With r2SCAN+rVV10//rev-vdW-DF2, we obtain for adsorbed Al(CH3)3 on the aluminum-terminated (110) surface of Al3Ta already bearing 8.6 CH3O per square nanometer (surface cell area 1.4 nm²) (remark: the layer has a lower arrangement that the search missed; a rough estimate, and no saddle; the path's top lies elsewhere) an energy barrier for the molecule to penetrate the adlayer, relative to the gas phase of 2.12 eV.
With TASK, we obtain for O-vacancy defect near the interface between GeO2 and Ge(001) (0.9 Å from interface 2 in a-GeO2, coordinated by 2 Ge) (remark: one site in one model; shallow levels aren't counted) a thermodynamically stable charge state across the entire band gap of Ge of 0.00 e.
Calculations on a surface Ti atom (bonded to 5 O, and to O of the adsorbate; 0.8 Å below the adsorbate-free surface's top heavy atom; one of 2 alike) beside intact adsorbed RuO4 on pristine (101) facet of anatase TiO2 (surface coverage 0.86 nm⁻²) with r2SCAN+rVV10 yield a minimum Ti–O bond length of 1.79 Å, a longest Ti–O bond of 2.04 Å and a Ti–O bond length to the adsorbate of 2.45 Å.
Calculations on the phosphorus-nitrogen pair (P_Se–N_Se) in 2H-tungsten diselenide (2H polytype, at the measured lattice, charge 0, C1 symmetry, local vibrational mode: the 2nd highest of 7) with RPBE yield a harmonic vibrational wavenumber of 578 cm⁻¹.
With HISS, we obtain for the oxygen-nitrogen pair (O_i–N_Ge) in germanium-I (total magnetic moment 1 μB for q = 0 and 0 μB for q = -1) (remark: from an extrapolated curve; such barriers missed their lab check, and real ones can be far lower) a classical activation energy for electron capture at charge 0, from the CC diagram of 0.02 eV and a hole capture barrier E_b (classical, CCD, initial charge state q = -1) of 0.02 eV.
Calculations on the reaction Ir(CF3C(O)CC(CF3)O)(CO)2* → Ir(CO)2* + CF3C(O)CC(CF3)O* on Ir(100) with RPBE//rev-vdW-DF2 (remark: this method puts whole depositions too far uphill) yield a ΔE of reaction with adsorbates at infinite separation of -0.57 eV.
Calculations on the reaction WF6 → WF5* + F* (dissociative adsorption) on bare Cu2O(111) (1.24 nm² supercell) with RPBE//r2SCAN+rVV10 (remark: not checked against measurements; includes a rearrangement of the surface; other bonds change too) yield a binding energy of the reactant to the surface (negative if bound) of 0.13 eV.
With r2SCAN molecular dynamics, we obtain for one impact of a neutral 15 eV Ar atom on rearranged form of amorphous Si3N4 with F and NH (incident along the normal, on a line that passes 1.77 Å from H 0.7 Å above the top and 1.30 Å from N at the top, slab at 0 K, depths below the host's highest atom, negative above it) (remark: one trajectory, not a mean; a learned potential made the glass) a projectile depth after 1.3 fs of -3.14 Å, a projectile depth after 8.8 fs of -2.50 Å, a projectile depth after 16.3 fs of -1.87 Å, a projectile depth after 25.3 fs of -1.19 Å, a projectile depth after 35.8 fs of -0.59 Å and a projectile depth after 40.3 fs of -0.42 Å.